Computed values

an extra H atom in amorphous Ti47N33O20 (mean over cells, most stable site half filled in equilibrium with ideal H2 gas) was studied in RPBE on rescaled r²SCAN geometries (remark: not checked against measurements; a learned potential made the glass), where its log10 of the gas pressure in bar (25 °C) equals -2.8, its log10 of the gas pressure in bar (100 °C) equals -0.9 and its log10 of the gas pressure in bar (400 °C) equals 2.6.